{"compound": "monoclinic KBaInSb2", "space_group": "No. 12", "method": "r²SCAN+rVV10", "K-site Vzz [×10²¹ V/m²]": -2.04, "potassium electric field gradient (EFG) asymmetry parameter": 0.39, "absolute value of eQV_zz/h at the potassium nucleus [MHz]": 2.97, "frequency of the uppermost K NQR line [MHz]": 1.52, "Ba-site Vzz [×10²¹ V/m²]": 9.98, "barium electric field gradient (EFG) asymmetry parameter": 0.19}